{"compound": "coincidence interface of Si-terminated NiSi2(111) with N-terminated TiN(111)", "system": "7:12 surface unit cells, twist angle 10.9°, in-plane strain in TiN of -2.8% and -2.8%", "method": "DFT (PBEsol)", "remark": "not checked against measurements; an idealized interface; a lower structure may exist", "work of separation for cohesive failure in the NiSi2, leaving its interfacial layer bonded to the other side [J/m2]": 2.59}
{"compound": "gas-phase reaction BCl2(OtBu) → BCl2 + OtBu", "method": "ωB97M(2)//PBE0-D3(BJ)", "remark": "not checked against measurements", "bond dissociation enthalpy (BDE) at 298 K [kJ mol⁻¹]": 570.9}
{"compound": "amorphous SiO2 with an OH coverage of 4.1 nm⁻²", "system": "etch step (*O)SiF3 + HF(g) → *OH + SiF4(g) (HF breaking the last Si-O back bond; once the site has reacted with 2 HF), one Si at the site coordinated before the step to F at 1.57, 1.57 and 1.57 Å and O at 1.59 Å, 1.45 nm² simulation cell", "method": "r2SCAN+rVV10", "remark": "one patch of a glass that a learned potential made; one site of one small amorphous model; the surface is metastable, as it has a lower form", "bond distance of the new O–H bond in the final state [Å]": 0.96}
{"compound": "Zn/Si co-doped rocksalt Al0.75Sc0.25N with 2.08% Zn and 2.08% Si on the cation sites", "system": "fully relaxed, single Al34Sc12SiZnN48 SQS", "method": "r2SCAN+rVV10", "V/N_cation [Å3]": 18.15}
{"compound": "β-Si3N4(0001) substrate with reactive-site densities of 6.0 NH2/nm² and 6.0 NH/nm²", "system": "reaction N-H* + SiH(NMe2)3 → N-SiH(NMe2)2* + HNMe2 (first ligand exchange), 1.50 nm² simulation cell", "method": "r2SCAN+rVV10", "ΔZPE‡ (transition state minus adsorbed state) [eV]": -0.09, "ΔE_ZPE of the TS with respect to the separated reactants [eV]": -0.08, "zero-point vibrational contribution to ΔE_ads in the pre-reaction state [eV]": 0.02, "ΔZPE of reaction (separated reactants → separated products) [eV]": -0.01}
{"compound": "[Al(NMe2)3]2 adsorbed on bare Cu(111)", "system": "molecular adsorbate, areal density 0.67 nm⁻²", "method": "r2SCAN+rVV10", "surface deformation energy [eV]": 0.30, "deformation energy of the adsorbate [eV]": 1.02, "interaction term of the adsorption energy, with adsorbate and surface in their deformed geometries [eV]": -2.66, "non-local van der Waals contribution to the adsorption energy [eV]": -1.13}
{"compound": "amorphous InGaZnO4", "system": "O atom (bonded to 1 In, 2 Ga and 1 Zn; 3.83 Å from the defect) at an O vacancy holding one H (charge -1; as H on metal; the missing O was bonded to 1 In, 1 Ga and 1 Zn; nearest metals In at 1.8 Å, Zn at 1.9 Å, Ga at 2.1 Å, In at 2.7 Å and In at 3.5 Å)", "method": "r2SCAN meta-GGA", "remark": "such values missed their lab check; a learned potential made the glass; it may ionize in a larger cell; metals trap two of the electrons, and in HSE06 such forms are almost never as stable as charge +1", "NQCC C_Q for ¹⁷O [MHz]": -3.05, "electric-field-gradient (EFG) asymmetry η": 0.70}
{"compound": "clean Ge(100)-p(2×2) with buckled dimers", "system": "reaction SiH3Cl → SiH3* + Cl*, in-plane cell area 1.28 nm², pressure of the gas 10 Pa", "method": "transition-state theory on HSE06-D3(BJ)//r2SCAN+rVV10", "remark": "r2SCAN+rVV10 missed its lab check on sticking probabilities; a lower path may exist", "Arrhenius activation energy for reaction from the adsorbed state (250 °C) [eV]": 0.25, "log10 of the rate constant from the adsorbed state in s⁻¹ at 250 °C": 9.0, "log10 of the reverse rate constant in s⁻¹ at 250 °C": 0.5, "log10(forward TOF / s⁻¹) at 250 °C, without the back reaction": 2.8}
{"compound": "AlCl adsorbed on Al-terminated θ-CuAl2(001)", "method": "r2SCAN+rVV10//rev-vdW-DF2", "remark": "the same calculation in rev-vdW-DF2 missed its lab check", "adsorbate binding energy (negative = attractive) [eV]": -2.00, "formation energy E_f with respect to solid aluminum and gaseous HCl and H2 [eV]": -1.23}
{"compound": "wurtzite GaN co-doped with Zn (16.7% of cation sites) and Si (16.7% of cation sites)", "system": "no applied stress, one SQS realization with cell contents Ga32Zn8Si8N48, uniformly poled (one domain)", "method": "r2SCAN+rVV10", "remark": "this method missed its lab check", "piezoelectric charge coefficient (d33) [pm/V]": 2.6, "piezoelectric charge coefficient (d31) [pm/V]": -1.4, "piezoelectric charge coefficient (d15) [pm/V]": -3.1, "clamped-film piezoelectric coefficient d33,f along c [pm/V]": 1.88}
{"compound": "MoO2(acac)2 adsorbed on Mo(110) precovered with 3.4 C2H5 per nm²", "system": "1.75 nm² cell, acac: acetylacetonate", "method": "r2SCAN+rVV10//rev-vdW-DF2", "remark": "the same calculation in rev-vdW-DF2 missed its lab check on clean surfaces; an adsorbed state may be short-lived", "coverage-induced change in adsorption energy from the clean surface (positive if weaker) [eV]": 0.94}
{"compound": "gaseous (3-aminopropyl)triethoxysilane (APTES)", "system": "N atom (bonded to 2 H and C), gas phase, single molecule", "method": "RPBE ΔSCF on r2SCAN+rVV10 geometries", "N 1s CEBE (vs. vacuum, calibrated to one measured line) [eV]": 404.51, "N 1s BE shift from N with 3 bonded H neighbors in NH3 vapor [eV]": -1.01}